{"compound": "reaction Ni(CO)4* → Ni(CO)3* + CO* on Ni-terminated δ-Ni2Si(100) (axes b < a < c) precovered with 4.8 I per nm²", "system": "lateral cell area: 1.05 nm²", "method": "harmonic transition-state theory on RPBE//rev-vdW-DF2", "remark": "the layer rearranges into a higher form than its reference, and a lower one may exist; it may split as it lands; the saddle has no imaginary mode on a rigid slab; may be too fast, as any rise to the separated fragments isn't counted; the reactant is unbound in this method, so this means little", "log10 of the forward rate constant in s⁻¹ (200 °C)": 12.4, "log10 of the forward rate constant in s⁻¹ (300 °C)": 12.4, "log10 of the forward rate constant in s⁻¹ (400 °C)": 12.5}
{"compound": "bare (0001)-oriented β-Si3N4 surface", "system": "surface Si atom (bonded to 3 N, and to Cl of the adsorbate; 0.3 Å below the adsorbate-free surface's top heavy atom) beside intact adsorbed Cl2, adsorbate coverage of 0.67 per nm²", "method": "r2SCAN on r2SCAN+rVV10 geometries", "remark": "the surface is metastable, as it has a lower form; at best metastable, as a reacted form is lower", "Bader charge of Si (ground state) [e]": 2.97, "Bader charge of Si (with the core hole, counting its charge) [e]": 2.75}
{"compound": "uncovered (111) face of platinum", "system": "C atom (in C5MoO5; bonded to O and Mo, and to Pt of the surface; one of 3 alike) of reacted Mo(CO)6 (split into C5MoO5 (on Pt) and CO (on Pt)), adsorbate coverage of 0.94 per nm²", "method": "r2SCAN on r2SCAN+rVV10 geometries", "remark": "other products may be lower", "Bader charge of C (ground state) [e]": 0.82, "Bader charge of C (with the core hole, counting its charge) [e]": 0.16, "adsorbate's gain of Bader electrons with the core hole (which overstates the charge transfer)": 0.95}
{"compound": "ferroelectric lithium metatantalate", "system": "tantalum-site cobalt (Co_Ta)", "method": "hybrid DFT (HSE06)", "remark": "a charge may not be stable; a further charge may be stable; this method missed its lab check", "highest stable charge [e]": 4}